Simulation summary

crystal, space group, case, theory, remark, electron band mass [m_e]
VPO5, P42/mbc, "+2% uniaxial strain along [001], other dimensions held", DFT (r2SCAN), -, 2.92
C₃₄H₁₆, P2₁/c, -2.25% biaxial strain parallel to (001), HSE06+D3, -, 1.16
TiSnPtS6, P-31c, -, SCAN+rVV10, -, 1.07
yttrium oxybromide, P4/nmm, in the SbOBr lattice, rev-vdW-DF2, -, 0.68
C₁₀H₄Cl₂N₄Te₄, P2₁/c, -, HSE06+D3, doubtful, 0.67
Al₃Ga₃In₂Sb₈, P3m1, -, DFT (r2SCAN), doubtful: the gap is so narrow that the bands may be inverted, 0.06
Cd₂Pb₃S₃Se₂, R3̄m, -, AM05, doubtful, 0.16
Ca₃GeO₅, P4̄3m, -0.5% biaxial strain parallel to (001), hybrid DFT (HSE06), -, 0.42